Simulation summary

InAgS2 [Pna21], interstitial Ag, growth conditions most conducive to defect formation; r²SCAN with HSE06 band edges; formation energy with Fermi level in mid gap 0.62 eV
MoYB4 [Pbam], Mo monovacancy, growth conditions most conducive to defect formation; r²SCAN with HSE06 band edges (remark: further charges may be stable); formation energy with Fermi level in mid gap 3.62 eV